Simulation summary

compound; space group; functional; result
monoclinic Sr3La3Zn2RuO12; Cm; r2SCAN; spacing between the uppermost valence band and the next one of like spin 0.40 eV
monoclinic Ta8W2Ru; C2/m; r2SCAN; density of states at the Fermi energy 0.76 per eV per atom
monoclinic BaPbSn2Se4; P2/m; r2SCAN+rVV10; "EFG V_zz (Ba) -2.12 ×10²¹ V/m²; EFG asymmetry parameter η at the Ba site 0.56; unsigned quadrupole coupling constant (QCC) of Ba 12.1 MHz; Ba NQR frequency ν_NQR (highest line) 6.36 MHz; EFG V_zz (Pb) -1.82 ×10²¹ V/m²; EFG asymmetry parameter η at the Pb site 0.25"
tetragonal CuAg4Zn5; P4/mmm; r2SCAN; E_f 0.0 eV/atom
cubic La12SnSi6; Im-3; r2SCAN; "EFG V_zz (La) 10.7 ×10²¹ V/m²; EFG asymmetry parameter η at the La site 0.32; unsigned quadrupole coupling constant (QCC) of La 53.3 MHz; La NQR frequency ν_NQR (highest line) 11.3 MHz; EFG V_zz (Sn) 0.00 ×10²¹ V/m²; EFG V_zz (Si) -1.86 ×10²¹ V/m²"
monoclinic C8H2O4F4·2H2O; P2_1/c; r2SCAN+rVV10 shifted to the HSE06 gap; "direct absorption onset at α = 1 μm⁻¹ 4.12 eV; calculated onset–gap separation (E_onset − E_gap) 0.11 eV; direct absorption onset at α = 10 μm⁻¹ 4.16 eV; absorption coefficient at 589 nm from direct transitions 0.00 per μm; ideal solar cell efficiency for a 0.5 μm thick absorber with direct absorption only 0.0 %"
beta-MoO3; P21/c; r2SCAN; VB1–VB2 splitting 0.00 eV
orthorhombic K2NaGaP2; Ibam; r2SCAN+rVV10; VBM-referenced center of mass of the occupied P 3p partial DOS -1.37 eV
tetragonal Na2Al(OH)4Cl; P4/nmm; r2SCAN; "unsigned quadrupole coupling constant (QCC) of Cl 2.75 MHz; Cl NQR frequency ν_NQR (highest line) 1.37 MHz"
monoclinic KCuTiS3; P2_1/m; r2SCAN; cell volume per atom 21 Å³/atom
MgPdAuSn; F-43m; r2SCAN; "Pd 4d orbital occupancy per atom 9.6; occupied Pd 4d band center relative to the Fermi level -3.17 eV; Au 5d orbital occupancy per atom 9.7; occupied Au 5d band center relative to the Fermi level -5.47 eV; Sn 5s orbital occupancy per atom 1.6; occupied Sn 5s band center relative to the Fermi level -8.02 eV"
hexagonal La2NiP2; P6_3/mmc; r2SCAN; compression modulus 96 GPa